Calculations on a sulfur substitutional on selenium (SSe) in tetragonal ordered BeSe<sub>0.5</sub>Te<sub>0.5</sub> (P-4m2, no. 115) (1/16 substitution) with HSE06 yield a lattice constant a of 3.811 Å, a lattice constant c of 5.376 Å, a mean distance from the doped site to its 4 nearest neighbours of 2.175 Å and a change in volume per atom of -0.503 %. With HSE06, we obtain for orthorhombic ZnCuPd<sub>3</sub> (Cmcm, no. 63) a computed band gap of 0.0 eV. Calculations on the rhombohedral HfPbO<sub>3</sub>(11-20) surface (R-3, no. 148) (film 5.6 angstroms in thickness) with vdW-DF2 yield an ionization energy of 5.9 eV. Calculations on the monoclinic GaPt<sub>2</sub>Zr<sub>2</sub>(100) surface (C2/c, no. 15) (film 8.8 angstroms in thickness) with r2SCAN+SOC yield a density of states within about 0.2 eV of the Fermi level of 0.627 states/eV per atom.